Computed values

## Se [P3$_{1}$21, #152], -3% biaxial strain parallel to (0001)
PET-OMat-S+D3(BJ) (machine-learned potential) results
lowest zone-centre optic mode frequency (negative when imaginary): 116.9 cm⁻¹

## tetragonal Pt₆GaPb [P4/mmm, #123], +0.5% isotropic strain within the (100) plane
PET-OMat-S (machine-learned potential) results
atomic volume: 16.5 Å^3/atom